the homogeneous gas-phase protolytic reaction between BCl3 and HBr producing BBrCl2 and HCl was studied in ωB97X-D3(BJ), where its bond length r(B–Cl) (reactant 1, reacting bond) equals 1.74 Å, its Mayer bond order (MBO) of the reactive B–Cl bond in the first reactant equals 1.33, its Hirshfeld atomic charge on boron in reactant 1 equals 0.16 e, its length of the reacting H–Br bond in the second reactant equals 1.42 Å and its BO_Mayer(H–Br) of the reacting bond in reactant 2 equals 0.99.
the TS of the ligand exchange MoO2Cl2(g) + BBr3(g) → MoO2BrCl(g) + BBr2Cl(g) (singlet PES, step 2/2) was studied in ωB97X-D3(BJ), where its r(B–Cl) for the bond made in the reaction equals 1.84 Å and its boron-chlorine bond order from Mayer analysis for the bond that the reaction forms equals 0.99.
Within ωB97X-D3(BJ), the gas-phase protolysis BCl2NH2 + NH3 → BCl(NH2)2 + HCl is found to have a bond length r(B–Cl) (reactant 1, reacting bond) of 1.76 Å, a Mayer bond order (MBO) of the reactive B–Cl bond in the first reactant of 1.24, a Hirshfeld atomic charge on boron in reactant 1 of 0.17 e, a length of the reacting H–N bond in the second reactant of 1.01 Å and a BO_Mayer(H–N) of the reacting bond in reactant 2 of 1.00.